Computed values

IrCu3 in Fm-3m by PBE -> lowest zone-centre optic mode frequency (negative when imaginary) 137.7 1/cm
Hf2SSe2Te in Cm, -2.4% uniaxial strain along [001] by PBE+D3(BJ) -> computed band-gap energy 0.00 eV
Ge3N4 in I-43d by PBE -> computed band-gap energy 1.96 eV
VSeTe, 2D form, on the lattice of MoSeTe by PBEsol (remark: doubtful: the smearing may have much effect on the result) -> net magnetic moment μ 0.28 μB/atom
Pb4Pt in P4/nbm, -0.75% biaxial strain in the (100) plane by PBE -> mean density of states in a window of roughly ±0.2 eV centred on EF 0.524 states/eV per atom, elastic strain energy 0.691 meV/atom, direction-averaged in-plane stress σip (positive for tension) -0.474 GPa
ScLuY2O6 in P3m1, -0.75% biaxial strain in the (0001) plane by PBE -> out-of-plane strain normal to (0001) 0.837 %
Cs2AuPBr6 in P4/mmm by WC -> mean density of states in a window of roughly ±0.2 eV centred on EF 0.140 states/eV per atom
LiPbTiH6 in P4/nmm by vdW-DF-cx -> net magnetic moment μ 0.10 μB/atom
MgO in Fm-3m by rVV10 -> hole eff. mass (directional harmonic avg.) 0.855 m0
Al2CoCu in P4/mmm, +2.4% uniaxial strain along [110] by r2SCAN -> lowest zone-centre optic mode frequency (negative when imaginary) 152.7 1/cm
Cu3Ni3Sb2 in Pmm2 by PET-OMat-S (machine-learned potential) (remark: without LO-TO splitting) -> top zone-centre optical mode 228 1/cm
Sc2Y2BN5 in R3m by PBEsol -> computed band-gap energy 0.00 eV
WTaN2 in P3m1, +3% biaxial strain in the (11-20) plane by PBE -> out-of-plane strain normal to (11-20) -3.937 %
CsLuS2O8 in C2/m, +0.5% biaxial strain in the (100) plane by PBE -> cell volume per atom 18.8 Å^3/atom
AlGa2Sb3 in Cm, Cm order by PBEsol -> relative energy E_rel (reference: Cc ordering) -0.133 meV/atom
RuCo3 in Cmc21 by SevenNet-0 (machine-learned potential) -> Voigt–Reuss–Hill shear modulus 49.92 GPa, E_VRH 138.6 GPa, Poisson's ratio (Hill) 0.388, longitudinal wave velocity of the polycrystalline aggregate 5.229 km/s, transverse acoustic velocity vT in polycrystalline form 2.237 km/s, Debye temperature derived from elastic moduli 332.9 K
Pd in Fm-3m by LDA (VWN) -> mean density of states in a window of roughly ±0.2 eV centred on EF 2.123 states/eV per atom, average band velocity magnitude at EF 2.966 10⁵ m/s
Sr2VSnS6 in P-3m1 by PBEsol -> net magnetic moment μ 0.10 μB/atom
ordered Hf0.5Zr0.5 in P-6m2 by PBEsol -> mean density of states in a window of roughly ±0.2 eV centred on EF 0.902 states/eV per atom, average band velocity magnitude at EF 3.124 10⁵ m/s
YZn5 in P6/mmm by WC (remark: doubtful: it includes the strain energy of another functional's geometry) -> formation energy per atom -0.39 eV per atom
ZrSiC2 in P63mc by SevenNet-0 (machine-learned potential) -> Voigt–Reuss–Hill shear modulus 64.59 GPa, E_VRH 174.3 GPa, elastic tensor component C11 303.9 GPa, elastic tensor component C12 148.1 GPa, elastic tensor component C13 146.9 GPa, elastic tensor component C33 250.2 GPa
Pb6SSe5 in P2/m by PBE -> formation energy per atom -0.56 eV per atom
MoS2, 2D form, +0.5% uniaxial strain along a shortest lattice vector by PBE (remark: doubtful) -> hole eff. mass (directional harmonic avg.) 2.880 m0
BiLi3O4 in Pmn21 by PET-OMAD-S (machine-learned potential) -> Voigt–Reuss–Hill shear modulus 27.88 GPa, E_VRH 72.13 GPa, Poisson's ratio (Hill) 0.293, longitudinal wave velocity of the polycrystalline aggregate 4.319 km/s, transverse acoustic velocity vT in polycrystalline form 2.335 km/s, Debye temperature derived from elastic moduli 339.6 K